1. Ru(10-15) with adsorbed RuO3: r2SCAN+rVV10//rev-vdW-DF2 (remark: the same calculation in rev-vdW-DF2 missed its lab check) adsorption energy E_ads (negative = bound) -7.02 eV, formation energy referenced to solid Ru and gas-phase H2O and H2 -0.31 eV
2. CF4 adsorbed on amorphous SiO2 with 4.1 Si-CH3 per nm², coverage 0.69 per nm², intact: rev-vdW-DF2//r2SCAN+rVV10 (remark: not checked against measurements; one small patch, and a learned potential made the glass) adsorption energy (negative if bound) -0.27 eV